First-principles data

the (111) CuRu3 surface (space group Pm-3m) (8.6 Å thick layer) was studied in GGA-PBEsol, where its mean distance to the nearest neighbour equals 2.560 Å, its distance between the film's outermost nuclei equals 6.550 Å and its shortest distance between two atoms equals 2.537 Å.
the (11-20) Al2NP surface (space group P3m1) (8.7 Å thick layer) was studied in SCAN, where its calculated smallest direct gap equals 1.496 eV.
Within rSCAN, a neutral C vacancy in SiC (space group R3m) (under +2% of biaxial strain in the (111) plane, 54-atom cell) (remark: doubtful) is found to have a net spin moment of the cell of 0.205 μB and a largest spin moment on one atom of 0.019 μB.
BeCd4Se2Te3 (space group Cm) was studied in GGA-PBEsol, where its formation energy equals -0.44 eV/atom.
V_Ge (q = 0) in GeSi11 (space group P3m1) (48 atoms/cell) was studied in revTPSS (remark: doubtful), where its net spin moment of the cell equals 0.222 μB and its largest spin moment on one atom equals 0.058 μB.
the (110) Heusler LiNi2Sn surface (6.4 Å thick layer) was studied in DFT-LDA (remark: doubtful: it includes the strain energy of another functional's geometry), where its surface energy equals 1.34 J/m2.
Within GGA-PBEsol, the (11-20) CdZnTe2 surface (space group P3m1) (6.6 Å thick layer) is found to have an ionization energy of 5.47 eV.
Within DFT-LDA, a neutral Ge-on-Si antisite (site 1 of 2) in SnSi7Ge8 (space group I-4m2) (32-atom cell, from the pure elements) is found to have a formation energy of -0.02 eV.
V_Se (q = 0) (site 1 of 4) in NbW2MoSe8 (space group Pmm2) (24 atoms/cell) was studied in rSCAN (remark: doubtful), where its density of states within about 0.4 eV of the Fermi level equals 0.314 states/eV per atom.
Within GGA-PBEsol, ScIn2AlO6 (space group R3) is found to have a lattice constant a of 5.276 Å and a lattice constant c of 14.06 Å.
TaNbCN (space group R3m) was studied in MACE-MPA-0 (machine-learned potential), where its formation energy equals -0.82 eV/atom.
Within PET-OMat-S (machine-learned potential), monoclinic GaAlO3 is found to have a volume of 10.4 Å³/atom.
Na_Cr (q = 0) in sodium chromite (NaCrO2) (space group C2/m) (32 atoms/cell) was studied in GGA-PBEsol, where its mean outward shift of the defect site's first shell of neighbours equals 0.182 Å and its largest shift of a host atom equals 0.208 Å.
The (110) surface of CoNbO4 (space group C2/m) (7.2 Å film) was studied in GGA-PBEsol, where its surface energy equals 0.96 J/m2.
Cd2SSe (space group P3m1) was studied in PET-MAD-S 1.6 (machine-learned potential), where its volume equals 27.0 Å³/atom.
V_Br (q = 0) in tetragonal bismuth oxybromide (pure-element reservoirs, 24-atom supercell) was studied in MACE-MPA-0 (machine-learned potential) (remark: doubtful: it includes the strain energy of another functional's geometry), where its formation energy equals 2.09 eV.
RuCu2Al6 (space group P-3m1) was studied in r2SCAN meta-GGA, where its lattice constant a equals 4.038 Å and its lattice constant c equals 10.24 Å.
Within r2SCAN meta-GGA, a neutral As vacancy in a sheet of BAs (32-atom cell) is found to have an ionization energy of 5.27 eV.
Within r2SCAN meta-GGA, the (010) IrPtGeSi surface (space group Pmn2_1) (11.0 Å thick layer) is found to have a density of states within about 0.2 eV of the Fermi level of 0.528 states/eV per atom.
A free-standing 2D crystal of silver nitrite (AgNO2) (space group Imm2) (1L) was studied in HSE06@PBE, where its ionization energy equals 7.43 eV.
MnCoPdNi (space group Pmm2) was studied in GGA-PBEsol, where its lattice constant a equals 2.636 Å, its lattice constant b equals 3.557 Å, its lattice constant c equals 5.202 Å, its density equals 9.496 g/cm³, its mean distance to the nearest neighbour equals 2.461 Å and its shortest distance between two atoms equals 2.413 Å.
Within PBE+D3, the (010) GaAlNP surface (space group Cm) (8.7 Å thick layer) is found to have an electron affinity of 3.92 eV.
Within MACE-MPA-0 (machine-learned potential), Pb_S (q = 0) in SnPb3SSe2Te (space group Pmmm) (pure-element reservoirs, 32-atom supercell) is found to have a formation energy of 2.36 eV.
the (11-20) In2GaSbAs2 surface (space group P3m1) (4.4 Å thick layer) was studied in HSEsol, where its calculated band gap equals 1.90 eV.